DFT results

We ran DD-RSH-CAM on interstitial P in rutile TiO2 in P42/mnm (remark: a lower state may be missing; an unsure finite-size correction; this method missed its lab check) and found that its (5+/4+) transition level above the valence band is 3.80 eV and its (5+/4+) transition level below the conduction band is 0.28 eV.
As measured, Si (Fd-3m) has a defect level above the valence band of 0.42 eV (for Be, acceptor). When Be on a lattice site (Be_Si) in c-elemental silicon is calculated with DD-RSH-CAM (remark: may be too deep), the acceptor ionization energy (0/-) is 0.31 eV, the (0/-) acceptor level below the conduction band is 0.78 eV, the (-/2-) double acceptor level above the valence band is 0.57 eV and the (-/2-) double acceptor level below the conduction band is 0.52 eV.
We ran DD-RSH-CAM on Sb substituting for Ta (Sb_Ta) in ferroelectric lithium metatantalate and found that its (+/0) donor level above the valence band is 1.63 eV, its donor ionization energy (+/0) is 4.99 eV, its (0/2-) transition level above the valence band is 5.42 eV and its (0/2-) transition level below the conduction band is 1.20 eV.
When Sr substituting for Ga (Sr_Ga) in hexagonal gallium mononitride (ground-state configuration in each charge state) is calculated with hybrid DFT (HSE06) (remark: not checked against measurements), the (+/0) donor level above the valence band is 0.27 eV, the pressure derivative of the (+1/0) level position above the valence-band maximum is -6 meV/GPa and the rate of change with pressure of EC − ET for the (+1/0) level is 44 meV/GPa.
We ran r2SCAN+rVV10 + SOC on single F adatom on a freestanding 1T-PtS2 monolayer (remark: such values missed their lab check) and found that its (+/0) donor level above the valence band is 0.80 eV, its donor ionization energy (+/0) is 1.21 eV, its position of the +1/0 defect transition level relative to E_vac is -5.80 eV, its acceptor ionization energy (0/-) is 1.44 eV, its (0/-) acceptor level below the conduction band is 0.57 eV and its position of the 0/-1 defect transition level relative to E_vac is -5.16 eV.
We ran HISS on Ga substituting for Si (Ga_Si) in β-trisilicon tetranitride in P63/m (N↑ − N↓ equivalent to 1 μB at q = 0 and 0 μB at q = -1) (remark: this method missed its lab check) and found that its acceptor ionization energy (0/-) is 1.07 eV and its (0/-) acceptor level below the conduction band is 5.55 eV.
We ran HSE06 + a hydrogenic model with r2SCAN's band mass on Bi substituting for Si (Bi_Si) in zinc-blende GeSi (remark: spin-orbit coupling matters here, and is left out; this method missed its lab check) and found that its (+/0) donor level above the valence band is 1.07 eV and its donor ionization energy (+/0) is 0.02 eV.
When Cu on Si's site in 4H-SiC in P63mc (in its lowest form at each charge) is calculated with DD-r2SCAN (remark: not checked against measurements), the (-/2-) double acceptor level above the valence band is 2.15 eV, the pressure derivative of the (-1/-2) level position above the valence-band maximum is 6 meV/GPa and the rate of change with pressure of EC − ET for the (-1/-2) level is -3 meV/GPa.
When Li substituting for Mg (Li_Mg) in MgO (magnesium monoxide) in Fm-3m (ground-state configuration in each charge state) is calculated with hybrid DFT (HSE06) (remark: not checked against measurements), the (+/0) donor level above the valence band is 0.04 eV, the pressure derivative of the (+1/0) level position above the valence-band maximum is -8 meV/GPa and the rate of change with pressure of EC − ET for the (+1/0) level is 72 meV/GPa.
We ran DFT (r2SCAN) on interstitial Si (Si_i) in α-quartz silicon(IV) oxide in P3221 (net spin moment: 0 μB for charge +4, 1 μB for charge +3, metastable defect configuration for charge +4) (remark: one charge is never the lowest (negative U); an unsure charge correction; this method missed its lab check) and found that its (4+/3+) transition level above the valence band is 0.47 eV and its (4+/3+) transition level below the conduction band is 6.14 eV.
When Se substituting for O (Se_O) in monoclinic zirconium(IV) oxide in P21/c (ground-state configuration in each charge state) is calculated with DFT (r2SCAN) (remark: one charge would lose its carrier to a band; not checked against measurements), the acceptor ionization energy (0/-) is 4.20 eV, the pressure derivative of the (0/-1) level position above the valence-band maximum is 20 meV/GPa and the rate of change with pressure of EC − ET for the (0/-1) level is -19 meV/GPa.
When Ti on an outer site of S in free-standing monolayer TiS3 is calculated with rev-vdW-DF2 (remark: such values missed their lab check), the (2+/+) double donor level above the valence band is -0.57 eV, the (2+/+) double donor level below the conduction band is 0.86 eV, the position of the +2/+1 defect transition level relative to E_vac is -6.15 eV, the (+/0) donor level above the valence band is 0.07 eV, the donor ionization energy (+/0) is 0.22 eV and the position of the +1/0 defect transition level relative to E_vac is -5.50 eV.
We ran r2SCAN with HSE06 band edges on Ag substituting for Al (Ag_Al) in CuAu-ordered GaAlAs2 in P-4m2 (ordered phase of the alloy) (remark: less sure for a partly filled d or f shell) and found that its acceptor ionization energy (0/-) is 0.37 eV, its (0/-) acceptor level below the conduction band is 1.48 eV, its (-/2-) double acceptor level above the valence band is 0.93 eV and its (-/2-) double acceptor level below the conduction band is 0.91 eV.
When an added Li atom in a-Zr2Al2O7 (averaged over cells with only the lowest-energy site of each counted) is calculated with HSE06 on r2SCAN geometries (remark: not checked against measurements; a learned potential made the glass; charge or spin leaves the guest in some cells), the (+/0) donor level above the valence band is 4.53 eV.
When Cu substituting for Hf (Cu_Hf) in HfZrO4 (hafnium zirconate) in Pc (ordered alloy, ground-state structure in each charge state) is calculated with hybrid DFT (HSE06) (remark: not checked against measurements), the (2-/3-) triple acceptor level above the valence band is 3.98 eV, the pressure derivative of the (-2/-3) level position above the valence-band maximum is 44 meV/GPa and the rate of change with pressure of EC − ET for the (-2/-3) level is -33 meV/GPa.
We ran r2SCAN+rVV10 on zirconium atom replacing molybdenum next to a missing sulfur atom in a free-standing 2H-MoS2 monolayer (remark: such values missed their lab check) and found that its (+/0) donor level above the valence band is -0.22 eV, its donor ionization energy (+/0) is 1.99 eV, its position of the +1/0 defect transition level relative to E_vac is -6.38 eV, its acceptor ionization energy (0/-) is 0.73 eV, its (0/-) acceptor level below the conduction band is 1.03 eV and its position of the 0/-1 defect transition level relative to E_vac is -5.43 eV.